bare Co(0001), I atom (bonded to 3 Co of the surface; one of 4 alike) of reacted SiI4 (split into Si (on Co) and 4 × I (on Co)), coverage 1.19 per nm² by r²SCAN+rVV10 (remark: other products may be lower) → distance from I to the nearest surface Co atom 2.61 Å, d_max(I–Co) to the surface 2.69 Å, vertical distance above the highest heavy atom of the adsorbate-free surface 2.3 Å